Computed values

formula & case & method & remark & result \\
\hline
near-interfacial H_i defect in an a-La$_{2}$O$_{3}$/a-SiO$_{2}$ stack & a-La$_{2}$O$_{3}$ side, 4.0 Å from interface 1, nearest neighbors 1 La and 1 O (q = +1), 3 La (q = -1) & TASK & one site in one model; a metastable level in HSE06; the H stays a proton, with its electrons on the stack's own atoms; a charge may be bound only by the small cell; the same calculation in HSE06 missed its lab check & thermodynamic transition level ε(+1/0) relative to the valence band maximum of amorphous La$_{2}$O$_{3}$ 3.83 eV \\
O-vacancy defect near the interface of an amorphous La$_{2}$O$_{3}$ film on amorphous HfO$_{2}$ & within a-HfO$_{2}$, 5.2 Å beyond interface 2, first shell of 3 Hf & DFT (r2SCAN) & one site in one model; the glass itself may hold the carrier; the same calculation in HSE06 missed its lab check & thermodynamic transition level ε(-1/-2) relative to the valence band maximum of amorphous La$_{2}$O$_{3}$ 3.60 eV \\